Calculated properties

r2SCAN meta-GGA predicts that SrSnHgO2Br2 (space group Cm) (on the lattice of SrSnHgO2Cl2) has a lowest q = 0 optical phonon frequency ν$_{opt}$ (minus sign if imaginary) of 58.54 cm-1, a ⟨ε$_{∞}$⟩ of 4.883 and a direction-averaged n(0) of 2.210. HSE06 hybrid DFT predicts that CdCu$_{2}$SiSSe$_{3}$ (space group Cm, #8) (+1.6% uniaxial strain along [100]) has a lowest q = 0 optical phonon frequency ν$_{opt}$ (minus sign if imaginary) of 50.99 cm-1. GGA-PBEsol predicts that PtSn3S8 (space group R-3m) has a lowest q = 0 optical phonon frequency ν$_{opt}$ (minus sign if imaginary) of 66.09 cm-1. GGA-PBEsol gives LuNaS$_{2}$ (space group R-3m, #166) (-3% biaxial strain in the (0001) plane) a lowest q = 0 optical phonon frequency ν$_{opt}$ (minus sign if imaginary) of 126.8 cm-1, a ⟨ε$_{∞}$⟩ of 5.699, a direction-averaged n(0) of 2.387 and a n$_{e}$ − n$_{o}$ of -0.357. r2SCAN meta-GGA gives LiK$_{2}$Cs$_{3}$Sb$_{2}$ (space group R-3m, #166) a lowest q = 0 optical phonon frequency ν$_{opt}$ (minus sign if imaginary) of 33.13 cm-1, a ⟨ε$_{∞}$⟩ of 5.869 and a direction-averaged n(0) of 2.422. r2SCAN meta-GGA predicts that SrZn2GaSi (space group I4mm) (+1.6% uniaxial strain along [100]) has a lowest q = 0 optical phonon frequency ν$_{opt}$ (minus sign if imaginary) of 76.89 cm-1. GGA-PBEsol predicts that AlGa$_{3}$Sb$_{4}$ (space group Amm2, #38) (+2.4% uniaxial strain along [001]) has a lowest q = 0 optical phonon frequency ν$_{opt}$ (minus sign if imaginary) of 40.33 cm-1. HSE06 hybrid DFT gives In$_{2}$TeSe (space group P4mm, #99) a lowest q = 0 optical phonon frequency ν$_{opt}$ (minus sign if imaginary) of 40.68 cm-1. r2SCAN meta-GGA predicts that Cd$_{4}$Sr (space group I4/mmm, #139) (on the lattice of SrIn4) has a lowest q = 0 optical phonon frequency ν$_{opt}$ (minus sign if imaginary) of 26.84 cm-1. GGA-PBEsol gives AuWHf$_{2}$ (space group P4/mmm, #123) a lowest q = 0 optical phonon frequency ν$_{opt}$ (minus sign if imaginary) of 96.30 cm-1. PET-OMat-S+D3(BJ) (machine-learned potential) predicts that HgNa$_{2}$Cs$_{2}$P$_{2}$ (space group R-3m, #166) has a lowest q = 0 optical phonon frequency ν$_{opt}$ (minus sign if imaginary) of 32.57 cm-1. r2SCAN meta-GGA predicts that KTaO3 (space group R-3) has a lowest q = 0 optical phonon frequency ν$_{opt}$ (minus sign if imaginary) of 96.98 cm-1.